| formula | space group | case | theory | remark | result |
|---|---|---|---|---|---|
| BaLaTe2 | R-3m | P substituting for Te, 1 in 14 | r²SCAN | - | length of lattice vector a 4.714 angstrom; cell length c 23.63 angstrom; mean distance between the dopant and its 6 nearest neighbours 3.152 angstrom; relative change in volume per atom -1.178 % |
| ordered PtS0.4Se0.6Te | P3m1 | neutral selenium antisite on the platinum site (site 2 of 5), 60-atom cell, from the pure elements | rVV10 | - | E_f 1.43 eV |
| Zr2Pd9Ge | P4/mmm | substitutional niobium impurity at the zirconium site, 1 in 4 | AM05 | doubtful: the average over energy may be far from the value at the Fermi level itself, and can even change the other way | near-Fermi-level density of states (DOS, window half-width ≈ 0.4 eV) 0.364 states/eV per atom |
| Sc4PdGa3 | P4/mmm | - | TM | - | near-Fermi-level density of states (DOS, window half-width ≈ 0.4 eV) 0.569 states/eV per atom |